Computed values

La2S2Te (space group R3m, No. 160) by optPBE-vdW → E_f -1.98 eV atom⁻¹
InPd5Lu4 (space group P4/mmm, No. 123) by SevenNet-l3i5 (machine-learned potential) → E_f -0.90 eV atom⁻¹